Computed values

With GGA-PBEsol, we obtain for tetragonal In4B2Sb3As3 (space group P-4m2, #115) a V/N of 25.4 Å³/atom.
With PBEsol+D3(BJ)-ATM, we obtain for hexagonal UCuGa (space group P6_3/mmc, #194) a V/N of 16.1 Å³/atom.